Compound	Symmetry	System	Method	Remark	Result
gadolinium scandate	P3m1, #156	-	HSE	-	largest spin moment on one atom 6.836 μB
PbNdV2O5	P4/mmm	-	PET-OMat-S (machine-learned potential)	-	volume 13.6 Å³ per atom
Cu<sub>2</sub>ZrSc	Pm, #6	-	r²SCAN	doubtful: it includes the strain energy of another functional's geometry	formation energy -0.20 eV per atom
wurtz-stannite SnCdLi<sub>2</sub>S<sub>4</sub>	-	(010) plane strained biaxially by +3%	mBJ	-	hole mass (harmonic mean over directions) 0.925 m_e
AlInSc<sub>2</sub>N<sub>4</sub>	Cmmm, #65	uniaxially strained by +2% along [100]	LAK	-	mean electron effective mass 0.36 electron masses
Ga<sub>2</sub>In<sub>3</sub>As<sub>5</sub>	Cm, #8	(100) plane strained biaxially by -3%	GGA-PBE	-	volume 26.1 Å³ per atom
mercury dichloride	-	2D form	DFT-LDA	-	calculated band gap 2.88 eV
Ga<sub>2</sub>TeSe	R3m, #160	biaxially strained by -1.5% in the (0001) plane, cell otherwise fixed	PBE+D3(BJ)	without LO-TO splitting	highest zone-center phonon frequency 300 cm⁻¹
SnZrHf<sub>2</sub>O<sub>8</sub>	P1, #1	uniaxially strained by +1.6% along [001]	vdW-DF-C09	-	calculated smallest direct gap 3.313 eV
VFeSi<sub>2</sub>	P2<sub>1</sub>, #4	-	MACE-MPA-0 (machine-learned potential)	-	volume 12.0 Å³ per atom
CeCsO<sub>2</sub>	P4/mmm, #123	uniaxially strained by -1% along [001]	DFT-LDA	doubtful	density of states within about 0.2 eV of the Fermi level 1.215 states/eV per atom; spin polarisation near the Fermi level 55.99 %
HfZrO<sub>4</sub>	I-4m2, #119	-	DFT-LDA	-	formation energy -3.84 eV per atom